r²SCAN+rVV10 gives Fm-3m Rh(111) on Cmce LaOS(110) a shortest distance across the interface of 2.24 Å and an interface dipole Δ of 1.50 eV.

r²SCAN+rVV10 with HSE06 band edges predicts that a rhombohedral InSe(0001)/orthorhombic Pb2OClF(001) stack has a valence-band offset (InSe minus Pb2OClF) of 1.37 eV and a conduction-band offset (InSe minus Pb2OClF) of -0.847 eV.

HSE06+SOC gives In0.1875Al0.125Ga0.6875As/In0.6875Ga0.3125As0.3125P0.6875 on GaAs(001) a conduction-band offset (In0.6875Ga0.3125As0.3125P0.6875 minus In0.1875Al0.125Ga0.6875As) of -0.114 eV, a valence-band offset (In0.1875Al0.125Ga0.6875As minus In0.6875Ga0.3125As0.3125P0.6875) of 0.171 eV, a computed energy gap of In0.1875Al0.125Ga0.6875As of 1.23 eV and a computed energy gap of In0.6875Ga0.3125As0.3125P0.6875 of 1.29 eV.

r²SCAN+rVV10 with HSE06 band edges gives a cubic SrF2(110)/cubic CaS(100) stack a valence-band offset (SrF2 minus CaS) of -5.25 eV and a conduction-band offset (SrF2 minus CaS) of 0.424 eV.

r²SCAN+rVV10 predicts that Fm-3m NaH(100) on P63/mmc WSe2(0001) has a separation work of 0.241 J/m2, a shortest distance across the interface of 3.17 Å and an interface dipole Δ of -0.444 eV.

r2SCAN gives IrPt2 (Cmcm, no. 63) a bulk modulus B of 304 GPa.

r²SCAN with HSE06 band edges predicts that CaSi/GaAs(001) (remark: this method failed a lab check: a barrier's change between two contacts on one III–V crystal; this method failed a lab check: a barrier's change between two nitrides or other such compounds on Si or Ge) has a φBn of 0.301 eV and a φBp of 0.925 eV.

r²SCAN+rVV10 with HSE06 band edges gives a rhombohedral GeTe(11-20)/SiC(100) [F-43m] stack, lattice match 2 a valence-band offset (GeTe minus SiC) of 1.97 eV and a conduction-band offset (GeTe minus SiC) of 0.447 eV.